First-principles data

strontium zincate (space group R$\bar{3}$m) was studied in rigid-ion Morse (force field) (remark: doubtful: it relaxed to a cell whose proportions differ from the given one's by over 8%; without LO-TO splitting), where its highest optical phonon frequency at Γ equals 792 cm^-1.

Within r2SCAN, Y$_{2}$CoPt$_{3}$Si$_{4}$ (space group P$\bar{4}$m2) is found to have a single-crystal elastic constant C13 of 134.3 GPa, a single-crystal elastic constant C33 of 243.6 GPa, a single-crystal elastic constant C44 of 75.80 GPa, a largest atomic spin magnetic moment of 1.186 μB, a Poisson's ratio (Voigt–Reuss–Hill average) of 0.324 and a polycrystalline P-wave velocity of 5.136 km/s.